Simulation summary

Calculations on B on Ga's site next to O on N's site in wurtzite GaN (P63mc) (charge +1, Cs symmetry, local vibrational mode: the 5th highest of 10, mostly of atoms other than the defect's B and O, in a phonon gap) with r2SCAN meta-GGA (remark: its lab check passed, but had no case like this) yield a harmonic ¹⁶O → ¹⁸O isotope shift for the defect O atom of -2.5 cm-1.
With r2SCAN meta-GGA, we obtain for an Al–H defect pair (Al_Si–Hᵢ) in zircon (ZrSiO₄) (charge 0, C1 symmetry, local vibrational mode: the 4th highest of 4, mostly of atoms other than the defect's H, in a phonon gap) (remark: its lab check passed, but had no case like this; may lie within the host's longitudinal optical band) a H→D isotope shift of the defect's harmonic vibrational frequency of -8.7 cm-1 and a harmonic H/D frequency ratio with the defect's H replaced by D of 1.012.
Calculations on a N–vacancy defect pair (N_O–v_Al) in rhombohedral perovskite lanthanum aluminate (charge +2, C1 symmetry, local vibrational mode: the highest of 3 found about its light atoms) with r2SCAN meta-GGA (remark: its lab check passed, but had no case like this) yield a ν_harm(¹⁵N) − ν_harm(¹⁴N) for isotopic substitution of the defect N of -21.4 cm-1.
Calculations on a Ga–O defect pair (Ga_Si–Oᵢ) in zinc-blende SiGe (an ordered alloy, charge -1, Cs symmetry, local vibrational mode: the 3rd highest of 3, in a phonon gap) with r2SCAN meta-GGA (remark: its lab check passed, but had no case like this) yield a harmonic ¹⁶O → ¹⁸O isotope shift for the defect O atom of -3.3 cm-1.
With r2SCAN meta-GGA, we obtain for Be on B's site next to interstitial H in cubic BAs (F-43m) (charge 0, Cs symmetry, local vibrational mode: the 5th highest of 5, in a phonon gap) (remark: its lab check passed, but had no case like this) a H→D isotope shift of the defect's harmonic vibrational frequency of -7.3 cm-1 and a harmonic H/D frequency ratio with the defect's H replaced by D of 1.021.
With r2SCAN meta-GGA, we obtain for a Sn–H defect pair (Sn_Ge–Hᵢ) in germanium (at the measured lattice, charge -1, C3v symmetry, local vibrational mode: the 2nd highest of 2, a bend or wag of H across its bond to Ge, 2-fold degenerate) (remark: the cell may be too small) a H→D isotope shift of the defect's harmonic vibrational frequency of -211.0 cm-1 and a harmonic H/D frequency ratio with the defect's H replaced by D of 1.408.
Calculations on O on Se's site next to O on Se's site in 2H-WSe2 (P63/mmc) (2H polytype, at the measured lattice, charge 0, D3h symmetry, local vibrational mode: the 2nd highest of 4, shared by the defect's O and O) with r2SCAN meta-GGA yield a change in harmonic vibrational wavenumber when oxygen-18 replaces both oxygen-16 atoms of the defect of -25.8 cm-1.